Task: estimate the hybrid DFT (HSE06) result for Te at the O position (Te_O) in α-Al2O3 (net spin 1 μB at charge +3 and 0 μB at charge +2, in a metastable form at charge +2) (remark: one charge is never the lowest (negative U); from an extrapolated curve; such barriers missed their lab check, and real ones can be far lower).
Answer: classical e⁻ capture barrier (CCD curve crossing, q_initial = +3) 1.77 eV